crystal	symmetry	system	functional	remark	workfunction [eV]
(010) Co2Fe5Mn surface	Cmm2	3.9 Å film	r2SCAN	doubtful	4.69
(110) B19 PtTi surface	-	7.1 Å film	HSE06	-	4.21
(0001) Cu3Ni2Mg surface	R-3m	6.3 Å film	PBEsol	-	4.38
(110) Ni2Co5Mn3 surface	P4/mmm	5.2 Å film	r2SCAN	not the ground state	4.42
Cr3W	-	(110)-oriented film, about 8 Å thick	PBEsol	-	4.90
(11-20) Sc2SbTe surface	R-3m	4.1 Å film	LDA	-	3.90
(110) Sc5Sb4S surface	I4/mmm	11.4 Å film	SOGGA	-	4.05
(100) GaZn8Ag2 surface	C2/m	6.7 Å film	N12	-	4.06
(101) CuPt3Co2 surface	P4/mmm	7.8 Å film	PBEsol	-	4.90
(100) Au8Pd2Y surface	C2/m	14.4 Å film	HSE06	-	4.69
CaMgAu2	R-3m	(11-20) surface, 7.0 Å film	HSE06	-	3.09
Hf3CoGe2	Pnma	(001) surface, 5.1 Å film	r2SCAN	-	4.17